Task: estimate the RPBE on r2SCAN geometries result for interstitial Sb in ZrSi2 in Cmcm (remark: not checked against measurements; it pushes an atom of Si off its site).
Answer: solution energy of Sb relative to bulk Sb 4.08 eV

Q: What does ωB97X-D3(BJ) give for the gas-phase ligand-exchange reaction MoF5 + SiH(CH3)3 → MoHF4 + SiF(CH3)3?
A: The r(Mo–H) for the bond formed in the first product is 1.65 Å, the Mayer bond order of the first product's new molybdenum–hydrogen bond is 0.97, the q_Mo (Hirshfeld, product 1) is 0.96 e, the d(Si–F) of the new bond in the second product is 1.62 Å, the Mayer bond order of the new Si-F bond in the second product is 1.07 and the Hirshfeld charge on Si in the second product is 0.45 e.

Q: What does BEEF-vdW on rescaled rev-vdW-DF2 geometries give for outward diffusion of Cl at the Ti(0001) surface (1.9 Cl atoms/nm², from its most stable site up to 2.15 Å deep to that on the surface) (remark: not checked against measurements; magnetic, but relaxed without spin)?
A: The overall activation energy (no ZPE) is 0.10 eV.

Task: estimate the DD-PBE0 result for the F dopant at the O site of amorphous Ga-Zn-O with cation ratio Ga:Zn = 1:1 (remark: a learned potential made the glass; not checked against measurements).
Answer: standard deviation over sites of the Fermi level, counted upwards from the conduction band minimum, at which the ion takes two electrons and parts into a neutral O vacancy and a distant ion (charge +1) 0.28 eV